First-principles data

PbSn (R-3m, No. 166) (biaxially strained by -3% in the (10-10) plane) was studied in DFT-PBE (remark: doubtful), where its elastic strain energy equals -0.002 meV atom⁻¹.
KCd4P3 (R-3m) (+3% biaxial strain in the (0001) plane) was studied in DFT-PBEsol, where its elastic strain energy equals 13.62 meV atom⁻¹ and its direction-averaged in-plane stress σ<sub>ip</sub> (positive for tension) equals 2.952 GPa.
Within PET-OMat-S+D3(BJ) (machine-learned potential), Sc<sub>3</sub>GaAl<sub>2</sub>N<sub>6</sub> (Amm2, No. 38) (biaxially strained by +1.2% in the (100) plane) is found to have an elastic strain energy of 3.766 meV atom⁻¹ and a direction-averaged in-plane stress σ<sub>ip</sub> (positive for tension) of 4.118 GPa.
Within DFT-PBEsol, ScCuSTe (Pmm2, No. 25) (-3% [001] uniaxial strain, lateral dimensions fixed) is found to have an elastic strain energy of 5.208 meV atom⁻¹ and a longitudinal stress in uniaxial tension (+) or compression (−) of -2.660 GPa.
IrRh<sub>2</sub>Co<sub>3</sub> (Cm, No. 8) ([010], [001] shear strain component = +2.25%) was studied in PET-OMat-S (machine-learned potential), where its elastic strain energy equals 2.108 meV atom⁻¹ and its shear stress component equals 2.372 GPa.
NbW<sub>3</sub>Se<sub>8</sub> (Pmm2, No. 25) (biaxially strained by -1% in the (010) plane) was studied in DFT (LDA), where its elastic strain energy equals 3.053 meV atom⁻¹ and its direction-averaged in-plane stress σ<sub>ip</sub> (positive for tension) equals -2.540 GPa.
CuAlCl<sub>4</sub> (P2/m, No. 10) (under uniaxial strain of +1.2% in the [100] direction) was studied in DFT-HSE06 (remark: doubtful: it includes the strain energy of another functional's geometry), where its elastic strain energy equals -2.187 meV atom⁻¹.
Mg<sub>2</sub>Zn<sub>3</sub>O<sub>5</sub> (Imm2, No. 44) (biaxially strained by -0.5% in the (001) plane) was studied in MACE-MPA-0 (machine-learned potential), where its elastic strain energy equals 0.217 meV atom⁻¹ and its direction-averaged in-plane stress σ<sub>ip</sub> (positive for tension) equals -0.567 GPa.
Within PET-MAD-S 1.6 (machine-learned potential), ScYO<sub>3</sub> (R3c, No. 161) (under uniaxial strain of -1.5% in the [0001] direction) is found to have an elastic strain energy of 1.414 meV atom⁻¹ and a longitudinal stress in uniaxial tension (+) or compression (−) of -2.383 GPa.
MgI2 (R-3m) (-1.5% biaxial strain in the (0001) plane) was studied in PBE+D3(BJ), where its elastic strain energy equals 3.096 meV atom⁻¹ and its direction-averaged in-plane stress σ<sub>ip</sub> (positive for tension) equals -0.960 GPa.
CuZn<sub>2</sub>GaS<sub>4</sub> (I-42m, No. 121) (under uniaxial strain of -1.5% in the [001] direction) was studied in DFT-PBEsol, where its elastic strain energy equals 0.826 meV atom⁻¹ and its longitudinal stress in uniaxial tension (+) or compression (−) equals -0.897 GPa.
SrCo2O3 (Cmmm) (-1.6% biaxial strain in the (010) plane) was studied in CHGNet 0.3.0 (machine-learned potential) (remark: doubtful: it relaxed to a cell whose proportions differ from the given one's by over 8%), where its elastic strain energy equals 1.256 meV atom⁻¹ and its direction-averaged in-plane stress σ<sub>ip</sub> (positive for tension) equals -0.885 GPa.